Calculated properties

A surface O atom (bonded to H and Si; donating an H bond to N; 0.8 Å below the adsorbate-free surface's top heavy atom) beside reacted aniline (split into C7H9N (with CH3 from the slab, with no bond to the surface) and H (on O)) on OCH3-terminated α-cristobalite SiO2(101) (4.9 OCH3/nm²) (coverage 0.61 per nm²) was studied in r2SCAN ΔSCF on r2SCAN+rVV10 geometries (remark: its lab check passed, but had no case like this; other products may be lower), where its core-level O 1s binding energy (from the vacuum level of the adsorbate-free surface, calibrated to one measured line) equals 536.31 eV, its core-level O 1s binding-energy shift (relative to the substrate's own line) equals -0.54 eV, its initial-state part of the O 1s shift (relative to the substrate's own line) equals -0.67 eV and its final-state (screening) part of the O 1s shift (relative to the substrate's own line) equals 0.13 eV. Within r2SCAN on HSE06 geometries, Ba on Hf's site next to a vacancy of O in monoclinic HfO2 [P21/c] (charge -3, spin 1/2, on the O site with 3 Hf at a mean 2.08 Å, about C1 symmetry, nucleus: Hf with 6 O at 2.02 to 2.32 Å, 3.25 Å from the atom with the most spin) is found to have a net spin on the atom (in its Voronoi cell) of 0.044 electrons. An O atom (in C5MoO5; bonded to C; O-C 1.14 Å) of reacted Mo(CO)6 (split into C5MoO5 (on Pd) and CO (on Pd)) on bare Pd(111) (coverage 0.95 per nm²) was studied in r2SCAN ΔSCF on r2SCAN+rVV10 geometries (remark: its lab check passed, but had no case like this; other products may be lower; a charge-transfer final state, so the main line may lie higher), where its core-level O 1s binding energy (from the Fermi level, calibrated to one measured line) equals 532.20 eV. A Br atom (in Br3Ti; bonded to Ti; one of 2 alike) of the adsorbed product of the step O-H* + TiBr4 → O-TiBr3* + HBr on hydroxylated anatase TiO2 (001) facet with 4.7 singly coordinated OH groups per nm² (coverage 0.78 per nm²) was studied in HSE06 ΔSCF on r2SCAN+rVV10 geometries (remark: not checked against measurements; the real surface's full reconstruction is left out; the product may have lower forms), where its core-level Br 3d5/2 binding-energy shift (relative to Br bonded to Ti in gaseous TiBr4) equals -2.03 eV. Within optB88-vdW//rev-vdW-DF2, CH3CH2I(ads) → CH2CH2I(ads) + H(ads) on Ru(0001) at a PF3 precoverage of 2.9 nm⁻² (1.02 nm² cell) (remark: not checked against measurements; an adsorbed state may be short-lived) is found to have a reaction energy (each species adsorbed separately) of 0.09 eV. Within DFT-HSE06, interstitial oxygen close to the interface of o-Hf0.5Zr0.5O2(100) with amorphous SiO2 (0.4 Å into the orthorhombic Hf0.5Zr0.5O2 from interface 2, bonded to 1 Hf + 1 Si + 1 Zr at charge +2, bonded to 1 Hf + 1 Si + 1 Zr at charge -2) (remark: one site in one model; its rebonding leaves an atom further out short of a bond; the defect moves or rebonds away from this site; its depth differs with its charge; this method missed its lab check) is found to have an effective correlation energy U (charge +1) of 0.28 eV. the reaction SiH3N(CH3)2* → N(CH3)2* + SiH3* on Si-terminated tetragonal MoSi2(112) precovered with 19.4 Mo per nm² (1.24 nm² cell) was studied in harmonic transition-state theory on optB88-vdW//rev-vdW-DF2 (remark: the same calculation in rev-vdW-DF2 missed its lab check on clean surfaces' barriers; the barrier may be too high, as the path starts above the reactants' lowest state; the surface itself rearranges; the layer rearranges into a higher form than its reference, and a lower one may exist; may be too fast, as any rise to the separated fragments isn't counted), where its log10 of the reaction probability per collision from the gas (300 °C) equals 0.0. Within TASK on r2SCAN+rVV10 geometries, (001)-oriented polar orthorhombic Hf0.5Zr0.5O2 (space group Pca2_1) between short-circuited (111)-oriented palladium electrodes (8 cation planes thick, ordered alloy, fcc Pd strained to fit the film, abrupt single-domain model, polarization counted from cubic fluorite) (remark: the same calculation in r2SCAN+rVV10 missed its lab check; the electrode is strained by up to 5.4%; includes any change in the interface's bonding) is found to have a change in the electron barrier on polarization switching (pointing away from the electrode minus toward it) of -0.69 eV. SiH3Cl* → SiH2Cl* + H* on O-precovered, Si-terminated Mo3Si(110) (17.0 O/nm²) (1.35 nm² cell) was studied in r2SCAN+rVV10//rev-vdW-DF2 (remark: the same calculation in rev-vdW-DF2 missed its lab check on clean surfaces' barriers; the surface itself rearranges; the layer rearranges into a lower form than its reference; it may split as it lands; the layer has a lower arrangement that the search missed; counts from the reactant's rearranged layer; the top may be too high, as its layer is in a higher form than the reactant's; the search may have missed a lower arrangement of the layer; may include a further rebuilding of the surface; only an estimate, as no saddle converged), where its activation barrier from the adsorbed reactant equals 4.65 eV. Within r2SCAN+rVV10, the reaction Cl(g) → Cl(surface) on hexagonal 4H-SiC(11-20), initially bare, with Cl adsorbed at 14.9 per nm² (1.07 nm² cell) (remark: this method missed its lab check on metals; a rebuilt layer, which a real surface needn't reach) is found to have a mean reaction energy (from zero up to this coverage) of -3.24 eV. Within a mean-field microkinetic model on r2SCAN+rVV10//rev-vdW-DF2 (worse than guessing on published processes), the Rh(EtCp)(COD)/purge/CH3OH/purge recipe for thermal ALD of Rh on Rh(211) (doses: 10 Pa for 2 s then 100 Pa for 10 s, with 5 s purges, cod: 1,5-cyclooctadiene) (remark: this model missed its lab check; every site acts as a step edge in the model; the precursor already loosens a ligand as it lands; the model has no sink for the precursor's carbon, so any that stays limits growth; the slab's lower magnetic state isn't used; no growth of Rh, with solid C favoured; that may be false, as this functional puts deposition too far uphill) is found to have a net Rh growth per cycle (100 °C) of 0.00 atoms/nm², a net Rh growth per cycle (200 °C) of 0.00 atoms/nm², a net Rh growth per cycle (300 °C) of 0.00 atoms/nm² and a net Rh growth per cycle (400 °C) of 0.00 atoms/nm². Within DFT-HSE06, the Te-Pt pair (Te_Si–Pt_Si) in Si (in its lowest form at each charge) is found to have a lowest principal value of the elastic dipole (positive if it expands the crystal) (charge +2, Fermi level at the valence band top) of 1.2 eV, a middle principal value of the elastic dipole (positive if it expands the crystal) (charge +2, Fermi level at the valence band top) of 1.2 eV and a highest principal value of the elastic dipole (positive if it expands the crystal) (charge +2, Fermi level at the valence band top) of 18.0 eV. Within binary-encounter-Bethe (BEB) theory on Hartree-Fock orbitals with an ωB97M-V threshold, gaseous InCl2(NHtBu) (name: (tert-butylamido)dichloroindium) (remark: this method missed its lab check) is found to have a peak total electron-impact ionization cross section of 21.9 Å². Within DFT-HSE06, As on Ge's site next to As on Ge's site in rutile GeO2 [P42/mnm] (charge +1, spin 1/2, about C2v symmetry, nucleus: O with 1 As at 1.88 Å and 2 Ge at 1.88 to 1.93 Å, 1.88 Å from the atom with the most spin, mean of 2 alike) (remark: this charge is never the stable one) is found to have an isotropic ¹⁷O hyperfine coupling a of -86.3 MHz, an axial ¹⁷O hyperfine coupling b (A∥ = a + 2b) of -14.1 MHz, a quadrupole coupling eQVzz/h of ¹⁷O of 8.45 MHz, a field-gradient asymmetry η of 0.22, a net spin on the atom (in its Voronoi cell) of 0.084 electrons and a net s spin on the atom (in its PAW sphere) of 0.010 electrons. Within r2SCAN ΔSCF on r2SCAN+rVV10 geometries, a surface Zr atom (bonded to 6 O, and to S of the adsorbate; 1.1 Å below the adsorbate-free surface's top heavy atom) beside intact adsorbed H2S on bare monoclinic ZrO2(-111) (coverage 0.75 per nm²) (remark: its lab check passed, but had no case like this; at best metastable, as a reacted form is lower; less sure for a transition metal in a compound) is found to have a core-level Zr 3d5/2 binding-energy shift (relative to the substrate's own line) of 0.15 eV, an initial-state part of the Zr 3d5/2 shift (relative to the substrate's own line) of 0.16 eV and a final-state (screening) part of the Zr 3d5/2 shift (relative to the substrate's own line) of -0.01 eV. K solute in HfN [Fm-3m] (rich limits set by the pure elements or spontaneous vacancies, ignoring other compounds) was studied in PBEsol on r2SCAN geometries (remark: the same calculation in r2SCAN missed its lab check), where its equilibrium activation energy of diffusion by Hf vacancies, from its most stable site (Hf-rich) equals 6.40 eV and its equilibrium activation energy of diffusion by Hf vacancies, from its most stable site (N-rich) equals 4.50 eV. the reaction Ru(dmbd)(CO)3* → Ru(CO)3* + dmbd* on Al-terminated RuAl(100) precovered with 1.9 CH3CH(CH2)CH3 per nm² (1.61 nm² cell, dmbd: 2,3-dimethylbutadiene) was studied in harmonic transition-state theory on optB88-vdW//rev-vdW-DF2 (remark: the same calculation in rev-vdW-DF2 missed its lab check on clean surfaces' barriers; DFT didn't follow the whole path; may be too fast, as any rise to the separated fragments isn't counted), where its log10 of the forward rate constant in s⁻¹ (200 °C) equals 9.1, its log10 of the forward rate constant in s⁻¹ (300 °C) equals 9.9 and its log10 of the forward rate constant in s⁻¹ (400 °C) equals 10.4. The etch step H(g) → H (on the site's neighbour Ge), with the surface's Ge-Ge parted (the first reaction of H• near the Ge-Ge back bond of (*Ge)(*Si)(*SiF)GeF) on Si0.5Ge0.5(100)-2×1 with one F saturating the dangling bond of each dimer atom (near the site: one Ge that starts bonded to Si at 2.37, Ge at 2.43, Ge at 2.45 and Ge at 2.45 Å, 1.22 nm² cell) was studied in HSE06-D3(BJ)//r2SCAN+rVV10 (remark: not checked against measurements; one random arrangement of the alloy), where its reaction energy (from the separated reactants to the product) equals -0.97 eV. Within r2SCAN+rVV10 with HSE06 band edges, Cr on Zn's site in MgZnSe2 [P-4m2] (an ordered alloy) (remark: such peaks were too low in GaN; this method missed its lab check on levels) is found to have an emission peak if radiative (electron capture at charge +1) of 1.53 eV. Within rev-vdW-DF2//r2SCAN+rVV10, the reaction PH2C(CH3)3(g) → PHC(CH3)3* + H* (dissociative adsorption; PHC(CH3)3 goes to the In atom and H to the P atom) at two top atoms that face each other across a trough (bare In and bare P) on clean InP(110) surface (1.47 nm² cell) (remark: r2SCAN+rVV10 missed its lab check on barriers) is found to have an activation barrier (from the adsorbed state) of 0.61 eV, a transition-state energy (relative to the separated reactants) of -0.43 eV and a reverse barrier of 0.12 eV. Within rev-vdW-DF2, atomic I adsorbed on Ni/Si-terminated NiSi(111) precovered with 1.9 acac per nm² (1.54 nm² cell, acac: acetylacetonate) (remark: this method missed its lab check on clean surfaces) is found to have an adsorption energy (negative if bound) of -2.79 eV. 2H-WS2 (P63/mmc) with F on 6.25% of the S sites (2.3×10²¹ cm⁻³) (bulk layered crystal, periodic array of neutral dopants, at the undoped r2SCAN+rVV10 lattice, site symmetry m, no spin-orbit coupling) was studied in r2SCAN on r2SCAN+rVV10 geometries (remark: not checked against measurements; another form is close in energy, and other methods may prefer it; other states lie between the host-like edges), where its calculated change in the band gap on doping (between the host-like band edges) equals 0.018 eV. Within DFT-PBEsol, layered hexagonal AlN co-doped with 8.33 cat% In and 8.33 cat% Y, held flat (stress-free, one quasi-random Al40In4Y4N48 cell) (remark: not checked against measurements) is found to have an energy relative to the wurtzite phase of 224.1 meV per formula unit. wet-chemical oxidation of the Si-Si bond in the silicon model cluster SiH3-SiH3 by aqueous H2O2 (2 further explicit waters, etchant at 1 mol/L, multistep oxidation) was studied in ωB97M-V/C-PCM//B3LYP-D4 (remark: this method missed its lab check; the change with temperature is unreliable), where its log10 of the Eyring rate per bond in s⁻¹ (80 °C, 1 mol/L of etchant) equals -7.2.